{"compound": "pristine Ru(0001)", "system": "reaction Ru(tmm)(CO)3 → Ru(tmm)(CO)3* (between the inhibitors; Ru(tmm)(CO)3 = tricarbonyl(trimethylenemethane)ruthenium) at a full inhibitor layer of thiophene (bound by thiophene → C4H4S*; 2.5 per nm²), less one molecule per cell,, at a gas pressure of 10 Pa, in a 1.57 nm² simulation cell", "method": "transition-state theory on optB88-vdW//r²SCAN+rVV10", "remark": "not checked against measurements; from a constrained structure, not a true saddle; the product can fall back, so it assumes a further step that takes 1 s; the top may be a constrained point on the way into the layer; with estimated vibrations", "log10 of the net rate per site in s⁻¹, ignoring competing reactions (150 °C)": 2.1, "log10 of the net rate per site in s⁻¹, ignoring competing reactions (250 °C)": -1.0, "log10 of the net rate per site in s⁻¹, ignoring competing reactions (350 °C)": -3.1}
{"compound": "amorphous Si3N4 with 4.3 NH2 and 4.3 NH per nm²", "system": "reaction N-H* + Ru(tmm)(CO)3 → N-Ru(CO)3(tmm·H)* (Ru(tmm)(CO)3 = tricarbonyl(trimethylenemethane)ruthenium) at a full inhibitor layer of trichloro(propyl)silane (bound by Si(nPr)Cl3 + H* → SiC3H7Cl2* + HCl; 2.6 per nm²), 1.16 nm² cell, gas at 10 Pa", "method": "transition-state theory on rev-vdW-DF2//r²SCAN+rVV10", "remark": "not checked against measurements; a higher saddle may lie on the way; from a constrained structure, not a true saddle; its edge-sharing tetrahedra may be unusually reactive; one patch of a glass that a learned potential made; the product can fall back, so it assumes a further step that takes 1 s; the slab has a lower form; with estimated vibrations", "log10 of the net rate per site in s⁻¹, ignoring competing reactions (150 °C)": -40.8, "log10 of the net rate per site in s⁻¹, ignoring competing reactions (250 °C)": -35.6, "log10 of the net rate per site in s⁻¹, ignoring competing reactions (350 °C)": -32.0}
{"compound": "bare (100) face of TiN", "system": "reaction SiMe2(tBu)(NMe2) → C8H20NSi* + H* (by C-H scission, on the surface's metal atoms; SiMe2(tBu)(NMe2) = (tert-butyl)(dimethylamino)dimethylsilane), at a gas pressure of 10 Pa, in a 1.16 nm² simulation cell", "method": "transition-state theory on optB88-vdW//r²SCAN+rVV10", "remark": "r2SCAN+rVV10 missed its lab check on sticking probabilities; assumes that the H is carried off; with estimated vibrations", "log10 of the net rate per site in s⁻¹, ignoring competing reactions (150 °C)": -11.1, "log10 of the net rate per site in s⁻¹, ignoring competing reactions (250 °C)": -9.5, "log10 of the net rate per site in s⁻¹, ignoring competing reactions (350 °C)": -8.4, "log10 of the net rate per site in s⁻¹, ignoring competing reactions (450 °C)": -7.6}
{"compound": "hydroxylated m-ZrO2(-111), bridging OH coverage 4.5 nm⁻²", "system": "reaction O-H* + Hf(NMe2)4 → O-Hf(NMe2)3* + HNMe2 (Hf(NMe2)4 = tetrakis(dimethylamido)hafnium) at a full inhibitor layer of ethanol (bound by EtOH + OH* → C2H5O* + H2O; 4.5 per nm²), less one molecule per cell,, at a gas pressure of 10 Pa, in a 1.33 nm² simulation cell", "method": "transition-state theory on optB88-vdW//r²SCAN+rVV10", "remark": "not checked against measurements; with estimated vibrations", "log10 of the net rate per site in s⁻¹, ignoring competing reactions (150 °C)": 4.1, "log10 of the net rate per site in s⁻¹, ignoring competing reactions (250 °C)": 4.0, "log10 of the net rate per site in s⁻¹, ignoring competing reactions (350 °C)": 3.0}
{"compound": "amorphous HfO2 film surface with an areal OH density of 6.7/nm²", "system": "reaction AsH3 → AsH2* + H*, at a gas pressure of 10 Pa, in a 1.19 nm² simulation cell", "method": "transition-state theory on rev-vdW-DF2//r²SCAN+rVV10", "remark": "this method missed its lab check on sticking probabilities; one patch of a glass that a learned potential made; the product can fall back, so it assumes a further step that takes 1 s; with estimated vibrations", "log10 of the net rate per site in s⁻¹, ignoring competing reactions (150 °C)": -29.8, "log10 of the net rate per site in s⁻¹, ignoring competing reactions (250 °C)": -26.4, "log10 of the net rate per site in s⁻¹, ignoring competing reactions (350 °C)": -24.0, "log10 of the net rate per site in s⁻¹, ignoring competing reactions (450 °C)": -22.3}
{"compound": "pristine W(110)", "system": "reaction MoCl5 → MoCl4* + Cl* at a full inhibitor layer of CF3COOH (bound by CF3COOH → C2OF3* + O* + ½ H2; 3.4 per nm²), less one molecule per cell,, at a gas pressure of 10 Pa, in a 1.48 nm² simulation cell", "method": "transition-state theory on rev-vdW-DF2//r²SCAN+rVV10", "remark": "not checked against measurements; from a constrained structure, not a true saddle; with estimated vibrations", "log10 of the net rate per site in s⁻¹, ignoring competing reactions (250 °C)": 4.1, "log10 of the net rate per site in s⁻¹, ignoring competing reactions (400 °C)": 4.1, "log10 of the net rate per site in s⁻¹, ignoring competing reactions (550 °C)": 2.5}
{"compound": "amorphous SiO2 film surface with an areal OH density of 4.1/nm²", "system": "reaction O-[C3H9Si]* + MoO2Br2 → O-MoOBr2(O[C3H9Si])* at a full inhibitor layer of (dimethylamino)trimethylsilane (bound by SiMe3(NMe2) + H* → SiC3H9* + C2H7N; 2.8 per nm²), at a gas pressure of 10 Pa, in a 1.45 nm² simulation cell", "method": "transition-state theory on ωB97M-V//r²SCAN+rVV10", "remark": "not checked against measurements; one patch of a glass that a learned potential made; the product can fall back, so it assumes a further step that takes 1 s; the slab has a lower form; with estimated vibrations", "log10 of the net rate per site in s⁻¹, ignoring competing reactions (250 °C)": -12.1, "log10 of the net rate per site in s⁻¹, ignoring competing reactions (400 °C)": -12.1, "log10 of the net rate per site in s⁻¹, ignoring competing reactions (550 °C)": -12.5}
{"compound": "Mo native oxide, modeled as a-MoO3 with 4.1 OH/nm²", "system": "reaction Hf(NMe2)4 → Hf(NMe2)3* + NMe2* (Hf(NMe2)4 = tetrakis(dimethylamido)hafnium) at a full inhibitor layer of butanethiol (bound by BuSH + OH* → C4H9S* + H2O; 4.1 per nm²), less one molecule per cell,, at a gas pressure of 10 Pa, in a 1.46 nm² simulation cell", "method": "transition-state theory on rev-vdW-DF2//r²SCAN+rVV10", "remark": "not checked against measurements; from a constrained structure, not a true saddle; in the adsorbed product the ligand only bridges to the surface; one patch of a glass that a learned potential made; the product can fall back, so it assumes a further step that takes 1 s; with estimated vibrations", "log10 of the net rate per site in s⁻¹, ignoring competing reactions (150 °C)": -8.5, "log10 of the net rate per site in s⁻¹, ignoring competing reactions (250 °C)": -10.0, "log10 of the net rate per site in s⁻¹, ignoring competing reactions (350 °C)": -10.9}
{"compound": "amorphous Ta2O5 film surface with an areal OH density of 4.7/nm²", "system": "reaction MoCl5 → MoCl4* + Cl* at a full inhibitor layer of (dimethylamino)trimethylsilane (bound by SiMe3(NMe2) + H* → SiC3H9* + C2H7N; 3.9 per nm²), at a gas pressure of 10 Pa, in a 1.27 nm² simulation cell", "method": "transition-state theory on optB88-vdW//r²SCAN+rVV10", "remark": "not checked against measurements; from a constrained structure, not a true saddle; includes a rearrangement of the surface; one patch of a glass that a learned potential made; the final products' energy is unknown; the slab has a lower form; with estimated vibrations", "log10 of the net rate per site in s⁻¹, ignoring competing reactions (250 °C)": -26.4, "log10 of the net rate per site in s⁻¹, ignoring competing reactions (400 °C)": -20.5, "log10 of the net rate per site in s⁻¹, ignoring competing reactions (550 °C)": -16.8}
{"compound": "Si(100)-(2×1) with two Cl per dimer, one on each dimer atom", "system": "reaction Cl* + aniline → NHPh* + HCl, at a gas pressure of 10 Pa, in a 1.18 nm² simulation cell", "method": "transition-state theory on HSE06-D3(BJ)//r²SCAN+rVV10", "remark": "r2SCAN+rVV10 missed its lab check on sticking probabilities; the saddle may be that of another motion", "log10 of the net rate per site in s⁻¹, ignoring competing reactions (150 °C)": -6.2, "log10 of the net rate per site in s⁻¹, ignoring competing reactions (250 °C)": -5.2, "log10 of the net rate per site in s⁻¹, ignoring competing reactions (350 °C)": -4.6, "log10 of the net rate per site in s⁻¹, ignoring competing reactions (450 °C)": -4.0}
{"compound": "amorphous Al2O3 film surface with an areal OH density of 7.2/nm²", "system": "reaction MoF6 → MoF5* + F* at a full inhibitor layer of butylphosphonic acid (bound by BuPO3H2 + OH* → PC4H10O3* + H2O; 5.4 per nm²), less one molecule per cell,, at a gas pressure of 10 Pa, in a 1.11 nm² simulation cell", "method": "transition-state theory on HSE06-D3(BJ)//r²SCAN+rVV10", "remark": "not checked against measurements; a higher saddle may lie on the way; an unconfirmed saddle; one patch of a glass that a learned potential made; the product can fall back, so it assumes a further step that takes 1 s; the reference layer relaxed to a lower form; the slab has a lower form; with estimated vibrations", "log10 of the net rate per site in s⁻¹, ignoring competing reactions (250 °C)": -6.5, "log10 of the net rate per site in s⁻¹, ignoring competing reactions (400 °C)": -6.4, "log10 of the net rate per site in s⁻¹, ignoring competing reactions (550 °C)": -7.5}
{"compound": "NH2/NH3-terminated AlN(0001), with NH2 on 3/4 and NH3 on 1/4 of the topmost Al atoms", "system": "reaction N-H* + MoO2Cl2 → N-MoOCl2(OH)*, at a gas pressure of 10 Pa, in a 1.00 nm² simulation cell", "method": "transition-state theory on r²SCAN+rVV10", "remark": "this method missed its lab check on sticking probabilities; a higher saddle may lie on the way; includes a surface proton's move; other bonds change too; the polar slab has an unscreened field; the product can fall back, so it assumes a further step that takes 1 s; with estimated vibrations", "log10 of the net rate per site in s⁻¹, ignoring competing reactions (150 °C)": -2.7, "log10 of the net rate per site in s⁻¹, ignoring competing reactions (250 °C)": -5.1, "log10 of the net rate per site in s⁻¹, ignoring competing reactions (350 °C)": -6.7, "log10 of the net rate per site in s⁻¹, ignoring competing reactions (450 °C)": -7.8}
{"compound": "pristine Mo(110)", "system": "reaction [C4H7O]* + Hf(NMe2)4 → NMe2* + [C4H7O]Hf(NMe2)3* (Hf(NMe2)4 = tetrakis(dimethylamido)hafnium) at a full inhibitor layer of butanal (bound by butanal → C4H7O* + ½ H2; 5.9 per nm²), at a gas pressure of 10 Pa, in a 1.54 nm² simulation cell", "method": "transition-state theory on r²SCAN+rVV10", "remark": "not checked against measurements; from a constrained structure, not a true saddle; the final products' energy is unknown; with estimated vibrations", "log10 of the net rate per site in s⁻¹, ignoring competing reactions (150 °C)": -68.2, "log10 of the net rate per site in s⁻¹, ignoring competing reactions (250 °C)": -56.4, "log10 of the net rate per site in s⁻¹, ignoring competing reactions (350 °C)": -48.3}
{"compound": "NH2/OH/NH-terminated amorphous Si2N2O (1.7, 3.4 and 3.4 groups/nm², respectively)", "system": "reaction O-H* + Si3H8 → O-SiH2(SiH3)* + SiH4, at a gas pressure of 10 Pa, in a 1.18 nm² simulation cell", "method": "transition-state theory on optB88-vdW//r²SCAN+rVV10", "remark": "r2SCAN+rVV10 missed its lab check on sticking probabilities; its edge-sharing tetrahedra may be unusually reactive; one patch of a glass that a learned potential made; the slab has a lower form; with estimated vibrations", "log10 of the net rate per site in s⁻¹, ignoring competing reactions (150 °C)": -12.3, "log10 of the net rate per site in s⁻¹, ignoring competing reactions (250 °C)": -10.2, "log10 of the net rate per site in s⁻¹, ignoring competing reactions (350 °C)": -8.8, "log10 of the net rate per site in s⁻¹, ignoring competing reactions (450 °C)": -7.8}
{"compound": "bare Cu(111)", "system": "reaction HfCl4 → HfCl3* + Cl* at a full inhibitor layer of pyrrole (bound by pyrrole → C4H4N* + ½ H2; 4.0 per nm²), less one molecule per cell,, 1.48 nm² cell, gas at 10 Pa", "method": "transition-state theory on rev-vdW-DF2//r²SCAN+rVV10", "remark": "not checked against measurements; an unconfirmed saddle; the inhibitors move aside, over an unknown barrier; the product can fall back, so it assumes a further step that takes 1 s; with estimated vibrations", "log10 of the net rate per site in s⁻¹, ignoring competing reactions (150 °C)": -4.6, "log10 of the net rate per site in s⁻¹, ignoring competing reactions (250 °C)": -3.6, "log10 of the net rate per site in s⁻¹, ignoring competing reactions (350 °C)": -3.0}
{"compound": "amorphous WO3 with 4.1 × 10¹⁴ OH/cm² (model of W native oxide)", "system": "reaction O-H* + Hf(MeCp)2Me(OMe) → O-Hf(MeCp)2Me* + MeOH (Hf(MeCp)2Me(OMe) = methoxo(methyl)bis(methylcyclopentadienyl)hafnium), at a gas pressure of 10 Pa, in a 1.46 nm² simulation cell", "method": "transition-state theory on r²SCAN+rVV10", "remark": "this method missed its lab check on sticking probabilities; an upper limit; no saddle was found; one patch of a glass that a learned potential made", "log10 of the net rate per site in s⁻¹, ignoring competing reactions (150 °C)": 4.1, "log10 of the net rate per site in s⁻¹, ignoring competing reactions (250 °C)": 4.1, "log10 of the net rate per site in s⁻¹, ignoring competing reactions (350 °C)": 4.0, "log10 of the net rate per site in s⁻¹, ignoring competing reactions (450 °C)": 4.0}
{"compound": "Cu2O(100) with 5.6 bridging OH/nm² (model of native copper oxide)", "system": "reaction O-H* + Ru(tmm)(CO)3 → O-Ru(CO)3(tmm·H)* (Ru(tmm)(CO)3 = tricarbonyl(trimethylenemethane)ruthenium) at a full inhibitor layer of 3-hexyne (bound by hexyne + H* → C6H11*; 2.8 per nm²), less one molecule per cell,, at a gas pressure of 10 Pa, in a 1.43 nm² simulation cell", "method": "transition-state theory on optB88-vdW//r²SCAN+rVV10", "remark": "not checked against measurements; the product can fall back, so it assumes a further step that takes 1 s; with estimated vibrations", "log10 of the net rate per site in s⁻¹, ignoring competing reactions (150 °C)": -13.6, "log10 of the net rate per site in s⁻¹, ignoring competing reactions (250 °C)": -13.6, "log10 of the net rate per site in s⁻¹, ignoring competing reactions (350 °C)": -13.7}